Simulation summary

## monoclinic ZrO2(010) slab contacted on both sides by TiN(001), N atom (bonded to 5 Ti at 2.12 to 2.27 Å and 1 Zr at 2.27 Å; in the electrode's outer plane) in a stack
PBEsol ΔSCF on r2SCAN geometries results
remark: atoms' shifts narrowly missed their lab check; one small model of the interface; the stack has a lower, rebuilt form; the stack's own moments are left out
Fermi-level-referenced N 1s binding energy (calibrated with one measured line): 397.23 eV
shift in N 1s binding energy from its average over the electrode's interior nitrogen atoms: -0.03 eV
initial-state (IS) term of the N 1s core-level shift (CLS) with the mean line inside the electrode set to zero: -0.04 eV
final-state term of ΔEB(N 1s) relative to the mean EB in the electrode interior: 0.01 eV

## ion-pair production in the gas phase (e + FeCl3 → FeCl2⁺ + Cl⁻ + e)
r2SCAN-D4//ωB97X-D3(BJ) results
remark: not checked against measurements
thermochemical threshold at 0 K: 8.97 eV

## diamond cubic Si (Fd-3m), Re on Si's site, charge -1
GGA-PBEsol results
remark: from a small supercell, whose images affect the defect strongly
on-site IFC of Re (isotropic): 21.6 eV/Å²

## dissociation of adsorbed H2 into 2 adsorbed H atoms on Rh(111) at a Cl precoverage of 7.0 nm⁻², 1.01 nm² of surface per periodic cell
rev-vdW-DF2 results
remark: this method missed its lab check on clean surfaces' barriers; it binds differently on the clean surface
ETS(covered) − ETS(clean), both relative to the gas phase: 0.62 eV

## clean MgO(100) with adsorbed N2H4, associative (non-dissociative) adsorption at 0.71 nm⁻²
rev-vdW-DF2//r2SCAN+rVV10 results
adsorption energy (negative if bound): -0.78 eV

## Si-doped wurtzite GaN with Si on 6.25% of cation sites and charge-compensating vacancies on 2.08% of cation sites, cell and ions relaxed to zero stress, one Ga44Si3N48 SQS cell, single ferroelectric domain
r²SCAN results
remark: not checked against measurements
e33: 0.75 C/m2
e31: -0.39 C/m2
e15: -0.29 C/m2
effective e31 of a clamped film: -0.57 C/m2

## one Ru atom on a free-standing octahedral (1T) HfSe2 monolayer missing one Se atom from the upper face and a nearest Se atom from the lower face
r2SCAN+rVV10 results
remark: this method missed its lab check; the empty opening is metastable
Eb at the lowest-energy site, relative to the free atom (positive = bound): 6.79 eV
transition-state energy for penetration relative to the free atom: -5.27 eV
energy of the Ru atom at its global minimum site, bulk Ru as reference: -0.12 eV
E_f of the penetration transition state (μ_Ru = bulk Ru): 1.40 eV
energy relative to an adatom on the pristine sheet at its deepest site: -2.46 eV
saddle-point energy for permeation through the sheet, relative to an adatom on the pristine sheet: -0.93 eV

## Al(N(CH3)2)(C2H5)2/Al3Ti(110) (Al-terminated)
rev-vdW-DF2 results
remark: this method missed its lab check; some starts fell apart, so it may be short-lived
adsorption energy E_ads (negative = bound): -1.85 eV
formation energy w.r.t. Al(s) + CH4(g) + NH3(g) + H2(g): 2.61 eV

## amorphous 2:1:2 indium-gallium-zinc oxide, In atom (bonded to 6 O at 2.09 to 2.28 Å), undefected host, quenched structure no. 3
r²SCAN results
remark: such values missed their lab check, which had only other elements; a learned potential made the glass
C_Q (e²qQ/h) of ¹¹⁵In: -100 MHz
electric field gradient asymmetry parameter: 0.72

## the gas-phase dissociation InH2Et⁻ → InHEt⁻ + H
ωB97M-V//ωB97X-D3(BJ) results
remark: not checked against measurements
reaction energy for dissociation at 0 K: 2.17 eV

## InGaZnO4 (amorphous, low density, 4.75 g/cm³), O atom (bonded to 1 In, 1 Ga and 1 Zn; 3.40 Å from the defect) at an O vacancy (charge +2; the missing O was bonded to 1 In and 2 Ga; nearest metals In at 2.5 Å, Ga at 2.6 Å, Ga at 2.8 Å, Zn at 3.3 Å and Zn at 3.3 Å)
r²SCAN results
remark: such values missed their lab check; a learned potential made the glass
¹⁷O quadrupolar coupling constant C_Q: 6.20 MHz
electric field gradient asymmetry parameter: 0.42

## ion-pair production in the gas phase (e + IrCl(CO) → Ir(CO)⁺ + Cl⁻ + e)
CCSD(T)//ωB97X-D3(BJ) results
remark: not checked against measurements
thermochemical threshold at 0 K: 8.45 eV

## W5Si3 (I4/mcm), carbon substituting for silicon, Si 4a site
RPBE results
remark: not checked against measurements
defect formation energy relative to the lowest-energy C site at the W-rich limit where a native defect becomes spontaneous: 0.18 eV
defect formation energy relative to the lowest-energy C site at the Si-rich limit where a native defect becomes spontaneous: 0.72 eV
formation energy relative to the most stable C site, at the midpoint of the chemical potential range: 0.18 eV

## Gd-doped monoclinic Hf0.5Zr0.5O2 (P21/c) with Gd on 6.25% of cation sites and charge-compensating vacancies on 1.56% of O sites, Hf15Zr15Gd2O63 SQS supercell, one configuration, matched to the polar phase's (001) plane at -1% biaxial strain, own lowest-energy orientation
DFT-LDA results
remark: not checked against measurements
mean static dielectric constant at fixed strain: 17.7
static permittivity normal to the film at fixed strain, with its long axis along the film's normal and its twofold axis in the film's plane: 15.2
average high-frequency dielectric constant ε∞: 5.09
lowest principal low-frequency permittivity at constant strain, electronic plus ionic: 15.0
intermediate principal value of the clamped static dielectric tensor: 18.5
largest principal static relative permittivity ε^S: 19.5

## bond cleavage in MoO(NH)(OH)Cl* yielding Mo(NH)(OH)Cl* and O* on the Mo/N-terminated (001) facet of β-phase Mo2N
harmonic transition-state theory on rev-vdW-DF2 results
remark: this method missed its lab check on barriers; the program warned about an electronic state
base-10 logarithm of the forward reaction rate constant in s⁻¹ at 200 °C: -3.2
base-10 logarithm of the forward reaction rate constant in s⁻¹ at 300 °C: -0.2
base-10 logarithm of the forward reaction rate constant in s⁻¹ at 400 °C: 1.9
log10(k_rev/s⁻¹) at 300 °C, per site at unit coverages: 7.0

## pair of neutral Br and Zr atoms in vacuum, lowest electronic state found, head-on collision, vs. center-of-mass energy
scalar-relativistic CCSD(T) results
remark: not checked against measurements
r_min(E = 10 eV): 1.652 Å
r_min(E = 30 eV): 1.438 Å
r_min(E = 100 eV): 1.149 Å
r_min(E = 300 eV): 0.879 Å
r_min(E = 1000 eV): 0.628 Å
r_min(E = 3000 eV): 0.4496 Å

## Si(001) surface covered with Si4O5N2, Si dangling bond (backed by three Si, a model of the Pb1 centre) with added O near the interface, 1.1 Å from interface 2 on the Si side
HISS results
remark: one site in one model; the site was built around H, so may be tight; a lower structure may be missing; the passivant also bonds to other atoms; a nearby site is lower; a lower state of another sort isn't counted; includes a wider rearrangement of the stack; not checked against measurements
O binding energy at fixed charge state q = +1 (free-atom reference, positive = bound): 4.69 eV
O binding energy at fixed charge state q = 0 (free-atom reference, positive = bound): 4.57 eV
E_bind (isolated O atom reference, EF = E_VBM(Si), > 0 if bound): 4.69 eV

## TiSi2 (Fddd), Cr on Ti's site, with a the shortest axis and c the longest
RPBE results
remark: not checked against measurements
defect formation energy relative to the lowest-energy Cr site at the Ti-rich limit where a native defect becomes spontaneous: 0.00 eV
defect formation energy relative to the lowest-energy Cr site at the Si-rich limit where a native defect becomes spontaneous: 0.00 eV
formation energy relative to the most stable Cr site, at the midpoint of the chemical potential range: 0.00 eV

## Ga-doped wurtzite Al0.67Sc0.33N with Ga on 16.7% of cation sites, fully relaxed, single Al24Sc16Ga8N48 SQS
HSE results
remark: the same calculation in r2SCAN+rVV10 missed its lab check
in-plane optical dielectric constant (perpendicular to c): 4.89
electronic dielectric constant along [0001]: 5.10

## N_O in amorphous In-Ga-Zn-O (In:Ga:Zn = 5:1:6), at the oxygen site with four zinc nearest neighbours at 1.91, 1.93, 1.94 and 1.98 Å prior to defect formation
HSE results
remark: a learned potential made the glass; not checked against measurements, and a related check on crystals missed; one site in one model
(+/-) CTL above the VBM: 1.18 eV

## the gas-phase dissociative ionization e⁻ + SiHClI → SiHCl⁺ + I + 2 e⁻
ωB97M-V//ωB97X-D3(BJ) results
remark: not checked against measurements
thermochemical threshold at 0 K: 10.84 eV

## clean α-Al2O3(0001) surface, C atom (bonded to N and 3 C; one of 2 alike) of intact adsorbed SiH2(NHtBu)2, adsorbate coverage of 0.73 per nm²
r2SCAN on r2SCAN+rVV10 geometries results
remark: partly dissociated, with a bond stretched by over 18%; a bond of the surface opens
ground-state partial charge on C from Bader analysis: 0.40 e
atoms-in-molecules (AIM) charge on C with the core vacancy present and its charge counted: -0.71 e
increase in the adsorbate's Bader electron population with the core hole (an overestimate of the charge transfer): 0.10

## gas-phase ion-pair formation e⁻ + toluene → CH2Ph⁺ + H⁻ + e⁻
CCSD(T)//ωB97X-D3(BJ) results
remark: not checked against measurements
thermochemical threshold at 0 K: 10.33 eV

## pair of parallel-oriented WSi2N4 septuple layers stacked AbBcBbA BcCaCcB from bottom to top, stacking listed bottom to top, anions in uppercase
rev-vdW-DF2 with spin-orbit coupling results
remark: not checked against measurements
interlayer electrostatic potential difference (top minus bottom, averaged over each layer's atoms): 135.7 mV

## outward migration of boron at Ta(110), boron at 1.6 atoms per nm², moving from its lowest energy minimum at depths of 2.15 to 4.3 Å to its lowest at depths up to 2.15 Å
rev-vdW-DF2 results
remark: not checked against measurements
overall energy barrier without zero-point correction: 1.36 eV
ZPE correction to the activation energy: -0.04 eV
rate prefactor ν at 300 °C: 9e+12 s⁻¹

## the aqueous cleavage of the Sn-O bond of Sn(OH)3-OGa(OH)2(H2O) (a cluster model of an oxide of In, Ga, Zn or Sn, such as IGZO or ITO) by HF with H3O⁺, 3 further explicit waters, etchant at 1 mol/L, its parts already together, a path on which the metal first binds the new group
LC-ωPBE-D3(BJ)/SMD//B3LYP-D4 results
remark: this method missed its lab check; includes the metal's uptake of water; the metal may hold too few waters; forms with a further bridge, which can be much lower, were left out
Gibbs free energy of association of the separated reactants into the reactant complex at 25 °C: -80.6 kJ mol⁻¹
Gibbs energy of activation Δ‡G for TS1 measured from the isolated reactants (formation of the Sn-F bond, 25 °C): -44.9 kJ mol⁻¹
relative free energy ΔG of IM1 at 25 °C (bond still intact, new ligand other than water at the metal centre, separated reactants taken as zero): -114.5 kJ mol⁻¹
ΔG(separated reactants → Int2) at 25 °C, with the bond still intact and a new ligand other than water on the metal: -58.9 kJ mol⁻¹
TS3 free energy vs. free reactants (Sn-O bond rupture, 25 °C): -59.1 kJ mol⁻¹
Gibbs free energy of the product complex relative to the separated reactants at 25 °C: -107.6 kJ mol⁻¹

## reaction [Co(NH3)4(H2O)2]²⁺ + NH3 ⇌ [Co(NH3)5(H2O)]²⁺ + H2O in aqueous solution
PBE0-D3(BJ)/SMD//B3LYP-D4 with no outer waters results
remark: the same calculation in ωB97M-V/SMD missed its lab check; the method's mean absolute error on like measurements is 8.8 log units
base-10 logarithm of the binding constant K at 25 °C: 3.4

## the Pd vacancy on Pd/Si-terminated Fe2P-type Pd2Si(11-21), top atoms shifted to the lowest form found in the cut's own cell
r²SCAN results
remark: not checked against measurements; the vibrations may not be converged with the k-points; the crystal distorts easily, so it may depend on the cell; may be far off, as the crystal is nearly unstable; the path runs obliquely to this direction
Vineyard prefactor for hopping across [11-2]: 2.5 THz

## gaseous As(OMe)⁻, doublet, anion of: methoxoarsenic
ωB97X-D3(BJ) results
net Hirshfeld charge on the As atom: -0.61 e
methoxy group Hirshfeld charge q(OMe): -0.39 e
Hirshfeld ρs(As): 0.89
Hirshfeld spin population on the methoxo ligand: 0.11

## ZnS (F-43m), coherent (111) twin boundary, rotation twin, with 10×10²⁰ mobile holes per cubic centimetre
r²SCAN results
expansion normal to the fault plane: 0.012 Å

## zinc blende InP (F-43m), hydrogen substituting for phosphorus, each chemical potential set to the energy per atom of the pure element
rev-vdW-DF2 with HSE06 band edges results
remark: not checked against measurements
midgap formation energy: 2.24 eV
energetically most favorable charge state, Fermi level halfway between VBM and CBM: 0.00 e

## adsorbed Zr atom on Al/Zr-terminated ZrAl(001) (CrB type), ideal, unreconstructed surface
r²SCAN results
remark: not checked against measurements; its lowest form is Zr on Al's site plus Al adatom; may include the magnetism of the slab's underside; uses lower magnetic states in which it wasn't relaxed; this ideal face wouldn't be stable in equilibrium
hop-rate prefactor along [100] (Vineyard, harmonic approximation): 130 THz
unstable-mode frequency at the saddle point, [100] hop (magnitude): 2.9 THz